{"compound": "C12H12AgK5N2O22S4", "space_group": "P-1, No. 2", "method": "r²SCAN+rVV10", "elastic constant C11 [GPa]": 41.5, "elastic constant C12 [GPa]": 18.2, "elastic constant C13 [GPa]": 15.4, "elastic constant C22 [GPa]": 54.8, "elastic constant C23 [GPa]": 28.4, "elastic constant C33 [GPa]": 61.3}
{"compound": "BaCo2F8Ni", "space_group": "P-1, No. 2", "method": "r²SCAN+U", "elastic constant C45 [GPa]": 6.4, "elastic constant C46 [GPa]": 3.0, "elastic constant C56 [GPa]": 6.2}
{"compound": "Al4GeIr", "space_group": "I41/amd, No. 141", "method": "r2SCAN meta-GGA", "elastic constant C11 [GPa]": 159, "elastic constant C12 [GPa]": 84.8, "elastic constant C13 [GPa]": 79.2, "elastic constant C33 [GPa]": 190, "elastic constant C44 [GPa]": 67.1, "elastic constant C66 [GPa]": 73.1}
{"compound": "N6Ta3Zr", "space_group": "P21/m, No. 11", "method": "r2SCAN meta-GGA", "elastic constant C11 [GPa]": 500, "elastic constant C12 [GPa]": 154, "elastic constant C13 [GPa]": 209, "elastic constant C22 [GPa]": 574, "elastic constant C23 [GPa]": 174, "elastic constant C33 [GPa]": 514}
{"compound": "InTa5", "space_group": "Cmmm, No. 65", "method": "r2SCAN meta-GGA", "elastic constant C44 [GPa]": 99.5, "elastic constant C55 [GPa]": 99.3, "elastic constant C66 [GPa]": 48.5}
{"compound": "As6FeRh", "space_group": "C2/m, No. 12", "method": "r2SCAN meta-GGA", "elastic constant C11 [GPa]": 216, "elastic constant C12 [GPa]": 53.9, "elastic constant C13 [GPa]": 67.2, "elastic constant C22 [GPa]": 232, "elastic constant C23 [GPa]": 59.9, "elastic constant C33 [GPa]": 229}
{"compound": "C2H7MnO8P", "space_group": "P21/c, No. 14", "method": "r²SCAN+U+rVV10", "elastic constant C44 [GPa]": 24.9, "elastic constant C55 [GPa]": 24.2, "elastic constant C66 [GPa]": 17.6, "elastic constant C15 [GPa]": 6.8, "elastic constant C25 [GPa]": 9.6, "elastic constant C35 [GPa]": 21.7}
{"compound": "Pt3SnY", "space_group": "I4mm, No. 107", "method": "r2SCAN meta-GGA", "elastic constant C11 [GPa]": 164, "elastic constant C12 [GPa]": 105, "elastic constant C13 [GPa]": 90.1, "elastic constant C33 [GPa]": 180, "elastic constant C44 [GPa]": 41.0, "elastic constant C66 [GPa]": 74.9}